At the r2SCAN level, NbFeRh$_{2}$ in P4/mmm, #123 shows an unscreened plasma frequency of 5.02 eV, a √⟨v_F²⟩ of 5.27 ×10⁵ m/s, a resistivity–mean free path product (ρλ) of 11.7 ×10⁻¹⁶ Ω m², a smallest intraband plasma frequency of 4.89 eV, a maximum Drude plasma frequency of 5.27 eV and a ρ$_{0λ}$ along the best axis of 10.6 ×10⁻¹⁶ Ω m². According to r2SCAN, ScPd$_{4}$Ga in C2/m, #12 has an unscreened plasma frequency of 4.83 eV, a √⟨v_F²⟩ of 6.46 ×10⁵ m/s, a resistivity–mean free path product (ρλ) of 14.2 ×10⁻¹⁶ Ω m², a smallest intraband plasma frequency of 4.61 eV, a maximum Drude plasma frequency of 5.18 eV and a ρ$_{0λ}$ along the best axis of 12.5 ×10⁻¹⁶ Ω m².